{"formula": "diamond (carbon)", "case": "aluminum on a lattice site complexed with oxygen on a lattice site", "xc": "hybrid DFT (HSE06)", "remark": "Al_C–O_C(-3) may not be converged; at or just beyond a band edge in HSE06", "(−2/−3) defect level above the top of the valence band [eV]": 5.37, "(−2/−3) defect level below the bottom of the conduction band [eV]": -0.07}
{"formula": "orthorhombic antimony(III) selenide", "case": "indium substitutional on antimony, site 4c at 0.36 0.25 0.96", "xc": "hybrid DFT (HSE06)", "remark": "further charges may be stable", "(0/−2) defect level above the top of the valence band [eV]": 1.25, "(0/−2) defect level below the bottom of the conduction band [eV]": 0.20}
{"formula": "CsTmZnTe3", "sg": "Cmcm", "case": "thulium antisite on the cesium site", "xc": "r²SCAN+rVV10 with HSE06 band edges", "remark": "further charges may be stable; 4f levels left out", "(+2/+1) defect level above the top of the valence band [eV]": 1.23, "(+2/+1) defect level below the bottom of the conduction band [eV]": 0.85, "(+1/0) defect level above the top of the valence band [eV]": 1.59, "(+1/0) defect level below the bottom of the conduction band [eV]": 0.49}
{"formula": "monoclinic zirconium oxide", "sg": "P2_1/c", "case": "germanium substitutional on zirconium complexed with a titanium substitutional on zirconium", "xc": "PBE0", "(+1/0) defect level above the top of the valence band [eV]": 1.10, "(0/−2) defect level above the top of the valence band [eV]": 4.10, "(−2/−3) defect level above the top of the valence band [eV]": 4.45}
{"formula": "KB21H18", "sg": "C2", "case": "H vacancy, site 4c at 0.24 0.78 0.23", "xc": "r²SCAN with HSE06 band edges", "(+1/0) defect level above the top of the valence band [eV]": 2.92, "(+1/0) defect level below the bottom of the conduction band [eV]": 2.50, "(0/−1) defect level above the top of the valence band [eV]": 4.06, "(0/−1) defect level below the bottom of the conduction band [eV]": 1.37}
{"formula": "Al2(CN2)3", "sg": "R-3c", "case": "P on N's site", "xc": "r²SCAN with HSE06 band edges", "remark": "further charges may be stable", "(+4/+2) defect level above the top of the valence band [eV]": 0.63, "(+4/+2) defect level below the bottom of the conduction band [eV]": 3.54, "(+1/0) defect level above the top of the valence band [eV]": 1.53, "(+1/0) defect level below the bottom of the conduction band [eV]": 2.64}
{"formula": "dicalcium stannide", "sg": "Pnma", "case": "calcium self-interstitial", "xc": "hybrid DFT (HSE06)", "remark": "further charges may be stable", "(+2/+1) defect level above the top of the valence band [eV]": 0.36, "(+2/+1) defect level below the bottom of the conduction band [eV]": 0.03, "(+1/0) defect level above the top of the valence band [eV]": 0.39, "(+1/0) defect level below the bottom of the conduction band [eV]": 0.00}
{"formula": "Ge2SiO6", "sg": "C2/c", "case": "aluminum substitutional on silicon", "xc": "hybrid DFT (HSE06)", "remark": "further charges may be stable", "(0/−1) defect level above the top of the valence band [eV]": 1.45, "(0/−1) defect level below the bottom of the conduction band [eV]": 4.46}